{"compound": "MoOCl₄ on Si-precovered Mo(321) (5.4 Si/nm²)", "system": "supercell area of 1.11 nm²", "method": "r2SCAN+rVV10//rev-vdW-DF2", "remark": "the same calculation in rev-vdW-DF2 missed its lab check on clean surfaces; it may split as it lands", "E_ad (negative = bound) [eV]": -4.79, "adsorption energy relative to that on the clean surface (positive = destabilized) [eV]": 2.80}
{"compound": "atomic I adsorbed on Si-terminated MnP-type RhSi(011) (axes b < a < c) precovered with 4.4 PF3 per nm²", "system": "supercell area of 1.58 nm²", "method": "optB88-vdW//rev-vdW-DF2", "remark": "the same calculation in rev-vdW-DF2 missed its lab check on clean surfaces", "E_ad (negative = bound) [eV]": -2.22, "adsorption energy relative to that on the clean surface (positive = destabilized) [eV]": 0.32}
{"compound": "H2O adsorbed on Ru(10-15) precovered with 2.4 Me-amd per nm²", "system": "1.69 nm² cell, Me-amd: N,N'-dimethylacetamidinate", "method": "rev-vdW-DF2", "remark": "this method missed its lab check on clean surfaces", "E_ad (negative = bound) [eV]": -0.64}
{"compound": "SiH3(NMe2) adsorbed on bare GaP(110)", "system": "coverage 0.80 per nm², intact", "method": "ωB97M-V//r2SCAN+rVV10", "remark": "the same calculation in r2SCAN+rVV10 missed its lab check", "energy of adsorption, negative when adsorption is favorable [eV]": -1.12}
{"compound": "N₂H₄ on the (211) surface of iridium precovered with 9.1 NH species per nm²", "system": "supercell area of 1.09 nm²", "method": "optB88-vdW//rev-vdW-DF2", "remark": "the same calculation in rev-vdW-DF2 missed its lab check on clean surfaces", "E_ad (negative = bound) [eV]": -1.26, "adsorption energy relative to that on the clean surface (positive = destabilized) [eV]": 0.76}
{"compound": "Al(C₂H₅)₃/IrAl(110) adsorption system (Al/Ir-terminated, precovered with 15.6 Ir atoms nm⁻²)", "system": "supercell area of 1.02 nm²", "method": "optB88-vdW//rev-vdW-DF2", "remark": "the same calculation in rev-vdW-DF2 missed its lab check on clean surfaces; a bond is so stretched that an adsorbate may be little more than its pieces; an adsorbed state may be short-lived; it may split as it lands", "E_ad (negative = bound) [eV]": -3.29}
{"compound": "OH on clean amorphous HfO₂", "system": "non-dissociative adsorption, θ = 0.84 nm⁻²", "method": "ωB97M-V//r2SCAN+rVV10", "remark": "not checked against measurements; one small patch, and a learned potential made the glass", "energy of adsorption, negative when adsorption is favorable [eV]": -1.71}
{"compound": "W(NtBu)2(NMe2)2 adsorbed on bare Ti(0001)", "system": "non-dissociative adsorption, θ = 0.64 nm⁻²", "method": "r2SCAN+rVV10", "remark": "this method missed its lab check; partly dissociated, with a bond stretched by over 18%; the slab's magnetism is unchecked; the slab's magnetism is probably much exaggerated; at best metastable, as a reacted form is lower in r2SCAN+rVV10", "energy of adsorption, negative when adsorption is favorable [eV]": -4.71}
{"compound": "NH₂ adsorbate on a bare α-Al₂O₃(1-102) slab", "system": "non-dissociative adsorption, θ = 0.82 nm⁻²", "method": "RPBE-D3//r2SCAN+rVV10", "remark": "not checked against measurements", "energy of adsorption, negative when adsorption is favorable [eV]": -1.40}
{"compound": "SiHCl₃ on OH/H-terminated Ge(100)-(2×1), one of each per dimer, with the OH groups all on one side of the dimer row", "system": "non-dissociative adsorption, θ = 0.78 nm⁻²", "method": "HSE06-D3//r2SCAN+rVV10", "remark": "not checked against measurements; at best metastable, as a reacted form is lower in r2SCAN+rVV10", "energy of adsorption, negative when adsorption is favorable [eV]": -0.59}
{"compound": "Al(CH₃)₃(ads) on Rh(111) at a preadsorbed hfac coverage of 1.3 nm⁻²", "system": "1.57 nm² cell, hfac: hexafluoroacetylacetonate", "method": "r2SCAN+rVV10//rev-vdW-DF2", "remark": "the same calculation in rev-vdW-DF2 missed its lab check on clean surfaces; an adsorbed state may be short-lived; the slab's lower magnetic state isn't used", "E_ad (negative = bound) [eV]": -2.80}
{"compound": "Al(C2H5)3 adsorbed on Al/Sc-terminated Al3Sc(111) precovered with 2.5 (MeCp) per nm²", "system": "supercell area of 2.03 nm²", "method": "RPBE//rev-vdW-DF2", "remark": "the same calculation in rev-vdW-DF2 missed its lab check on clean surfaces; the surface itself rearranges; may include a further rebuilding of the surface", "E_ad (negative = bound) [eV]": 0.34}
{"compound": "MoF5 adsorbed on Si-terminated Mo3Si(110) precovered with 14.8 H per nm²", "system": "1.35 nm² cell", "method": "rev-vdW-DF2", "remark": "this method missed its lab check on clean surfaces; the layer rearranges into a higher form than its reference, and a lower one may exist; it may split as it lands", "E_ad (negative = bound) [eV]": -2.64}
{"compound": "Si₂Cl₆* on NbSi₂(10-12) (Si-terminated) with 13.7 F per nm² pre-adsorbed", "system": "supercell area of 1.53 nm²", "method": "RPBE//rev-vdW-DF2", "remark": "the same calculation in rev-vdW-DF2 missed its lab check on clean surfaces; the surface itself rearranges; may include a further rebuilding of the surface", "E_ad (negative = bound) [eV]": 0.33, "adsorption energy relative to that on the clean surface (positive = destabilized) [eV]": -0.11}
{"compound": "HCl adsorbed on Al-terminated Al3Ta(110) precovered with 9.3 C per nm²", "system": "1.4 nm² cell", "method": "optB88-vdW//rev-vdW-DF2", "remark": "the same calculation in rev-vdW-DF2 missed its lab check on clean surfaces; the surface itself rearranges; an adsorbed state may be short-lived; the layer has a lower arrangement that the search missed; the search may have missed a lower arrangement of the layer; may include a further rebuilding of the surface", "E_ad (negative = bound) [eV]": -0.44, "adsorption energy relative to that on the clean surface (positive = destabilized) [eV]": -0.14}
{"compound": "CH3NH2 adsorbed on Al/Cu-terminated η2-CuAl(001) (axes b < c < a)", "method": "rev-vdW-DF2", "remark": "this method missed its lab check", "E_ad (negative = bound) [eV]": -1.35, "ΔE_f (vs. CH₄(g), NH₃(g), H₂(g)) [eV]": -0.31}
{"compound": "acetone adsorbed on Si(111), with one H on each top Si atom", "system": "coverage 0.87 per nm², intact", "method": "RPBE-D3//r2SCAN+rVV10", "remark": "not checked against measurements; at best metastable, as a reacted form is lower in r2SCAN+rVV10", "energy of adsorption, negative when adsorption is favorable [eV]": -0.24}
{"compound": "SiH₃Cl(ads) on NiSi₂(111) (Si-term., 5.2 CH₂CHCH₂/nm² preadsorbed)", "system": "supercell area of 1.15 nm²", "method": "optB88-vdW//rev-vdW-DF2", "remark": "the same calculation in rev-vdW-DF2 missed its lab check on clean surfaces; the surface itself rearranges; the layer has a lower arrangement that the search missed; the search may have missed a lower arrangement of the layer", "E_ad (negative = bound) [eV]": -0.42, "adsorption energy relative to that on the clean surface (positive = destabilized) [eV]": -0.06}
{"compound": "Al(CH₃)₂Cl on iPr-amd-precovered Al/Ni-terminated NiAl(110) (1.2 iPr-amd/nm²)", "system": "1.64 nm² cell, iPr-amd: N,N'-diisopropylacetamidinate", "method": "optB88-vdW//rev-vdW-DF2", "remark": "the same calculation in rev-vdW-DF2 missed its lab check on clean surfaces", "E_ad (negative = bound) [eV]": -0.95}
{"compound": "acetylacetone (enol) adsorbed on α-cristobalite SiO2(101) with 4.9 NH2 per nm²", "system": "non-dissociative adsorption, θ = 0.61 nm⁻²", "method": "HSE06-D3//r2SCAN+rVV10", "remark": "not checked against measurements; the surface is metastable, as it has a lower form", "energy of adsorption, negative when adsorption is favorable [eV]": -0.68}
{"compound": "HNMe2 adsorbed on AlN(0001), with three F for every four top Al atoms", "system": "non-dissociative adsorption, θ = 1.00 nm⁻²", "method": "RPBE-D3//r2SCAN+rVV10", "remark": "not checked against measurements; the slab has an unscreened polarization field; a bond of the surface opens", "energy of adsorption, negative when adsorption is favorable [eV]": -2.40}
{"compound": "CoCp2 adsorbed on Co/Si-terminated CoSi(100) precovered with 6.4 Cl per nm²", "system": "supercell area of 1.56 nm²", "method": "optB88-vdW//rev-vdW-DF2", "remark": "the same calculation in rev-vdW-DF2 missed its lab check on clean surfaces; includes a transfer of charge that depends on the cell, and is probably overstated", "E_ad (negative = bound) [eV]": -2.36}
{"compound": "SiMe3(NMe2) adsorbed on bare NiO(100)", "system": "non-dissociative adsorption, θ = 0.73 nm⁻²", "method": "HSE06-D3//r2SCAN+rVV10", "remark": "not checked against measurements; no Hubbard U", "energy of adsorption, negative when adsorption is favorable [eV]": -1.30}
{"compound": "AlI3 adsorbed on Al-terminated γ-TiAl(110) precovered with 4.4 N(CH3)2 per nm²", "system": "1.37 nm² cell", "method": "RPBE//rev-vdW-DF2", "remark": "the same calculation in rev-vdW-DF2 missed its lab check on clean surfaces; the surface itself rearranges; the layer rearranges into a higher form than its reference, and a lower one may exist", "E_ad (negative = bound) [eV]": 0.70}